First-principles data

r²SCAN, Reuss's bound at 300 K predicts that BaCaF6La2O2 (No. 160) has a r2SCAN Reuss-averaged bulk modulus at 300 K of 85.1 GPa.
r²SCAN+U predicts that CsRbTi4V6O24 (R-3) has a cell volume per atom of 15.2 A^3/atom.
the Bethe-Salpeter equation (on r²SCAN's bands) gives Na3TlF6 (P31c) (gap: G0W0) a BSE-calculated electron–hole binding energy of the lowest-lying spin-singlet exciton of 2.212 eV, an E(first bright exciton) − E(S1) of 285 meV, an energy of the first non-dark singlet exciton relative to the lowest singlet of 0.000 meV, a total oscillator strength of the lowest bright exciton of 0.15 per nm³, an oscillator strength f of the lowest-energy bright exciton, maximized over light polarization of 0.2 per nm³ and a singlet–triplet exchange splitting of the lowest exciton of 1023.7 meV.
r²SCAN gives AgMgScSe3 (No. 160) a heat of formation of -1.30 eV/atom.